Computed values

reaction ScCp3(g) + 9/2 SiH2I2(g) → ScSi(s) + 7/2 SiI2(g) + 15/2 C2H2(g) + 9/2 H2(g) + 2 I(g) by CCSD(T) with measured sublimation enthalpies and rev-vdW-DF2's formation energy of the solid => reaction enthalpy at 298 K 23.87 eV